crystal, space group, method, magnetic moment [μ_B/atom]
Ga₂EuSe₄, "Fddd, orthorhombic", r²SCAN+rVV10, 0.00